First-principles data

With HSE06 hybrid DFT, we obtain for MnRhPtGa in F-43m (remark: doubtful: the cell is unstable against strain in DFT) a bulk modulus B0 of 181 GPa.
Calculations on ScInN2 in R3m, no. 160 with TASK yield an electron effective mass of 0.24 m₀.
With r2SCAN meta-GGA, we obtain for Fe5NiGa2 in I4/mmm, no. 139 (under biaxial strain of -3% in the (100) plane) a length of lattice vector c of 7.315 Å, a density ρ of 8.628 g/cm3, a mean NN distance of 2.445 Å, a shortest Ni–neighbor distance in the first coordination shell of 2.445 Å, a d_max from Ni to its first coordination shell of 2.569 Å and a strain along the (100) plane normal of 1.933 %.
Calculations on NaI2 in C2/m with HSE06 hybrid DFT yield a volume of 40 Å³ per atom.
Calculations on ZrTa2Ru in P4mm, no. 99 with optPBE-vdW (remark: without LO-TO splitting) yield a top zone-centre optical mode of 214 1/cm.
Calculations on LiAg2SO4F in P-42m, no. 111 with HSE06 hybrid DFT yield a theoretical energy band gap of 3.0 eV.
Calculations on AgPtCu4 in F-43m, no. 216 with TPSS yield a ΔHf of 0.0 eV atom⁻¹.
Calculations on TiVGaAl in Pmmm, no. 47 with GGA-PBEsol yield an average DOS within approximately ±0.2 eV of the Fermi level of 0.681 states/eV per atom, an average vF of 3.999 10⁵ m/s, a modulus of rigidity (Hill average) of 68.12 GPa, a VRH Young's modulus of 176.1 GPa, a Poisson's ratio (Voigt–Reuss–Hill average) of 0.292 and a longitudinal wave velocity of the polycrystalline aggregate of 6.434 km s⁻¹.